Computed values

[r2SCAN+rVV10] ordered AlP0.75As0.25 (#166): formation energy = -0.36 eV per atom
[PBEsol] Ca2MgTeO6 (#12): formation energy = -2.38 eV per atom
[TM] Hf2TiS3Se2Te (#8): density of states within about 0.4 eV of the Fermi level = 0.295 states/eV per atom
[PET-OMAD-S (machine-learned potential)] LiIrS2 (P63/mmc): lowest optical phonon at the zone centre (negative if imaginary) = -32.57 cm⁻¹